compound  symmetry  case  functional  remark  result
cubic perovskite rubidium manganese trifluoride  -  under uniaxial strain of +2% in the [110] direction  LDA  -  maximum atom-resolved spin moment 4.002 μB; elastic strain energy 1.373 meV/atom; applied uniaxial stress (σ > 0 for tension) 1.722 GPa
HfGe2SiO8  No. 65  under uniaxial strain of +3.6% in the [010] direction  PBE  -  theoretical energy band gap 2.3 eV
scandium(III) oxide (Sc2O3)  No. 167  under uniaxial strain of -2% in the [1-100] direction  PBEsol  -  lowest optical-branch frequency at the BZ center (negative for an imaginary mode) 203.9 cm-1
Ta5Al2C3  No. 166  biaxially strained by +2% in the (0001) plane, cell otherwise fixed  BLYP  -  DOS near EF (about ±0.2 eV) 0.278 states/eV per atom
Ag2CuSn  P3m1  -  MACE-MPA-0 (machine-learned potential)  -  C44 15.59 GPa; Poisson's ratio (Voigt–Reuss–Hill average) 0.405; longitudinal wave speed cL in a polycrystal 3.112 km/s; aggregate shear-wave velocity VS 1.242 km/s; Debye temperature (elastic) 157.2 K
TiPdSi  No. 22  -  PBE  -  DOS near EF (about ±0.2 eV) 0.818 states/eV per atom
fluorite-type cobalt disilicide  No. 225  (001) in-plane biaxial strain of -4.5%  GFN1-xTB (tight binding)  without LO-TO splitting  top zone-centre optical mode 378 cm-1
PbTiCl6  R3  -  PET-OMat-S+D3(BJ) (machine-learned potential)  -  atomic volume 28 Å³ per atom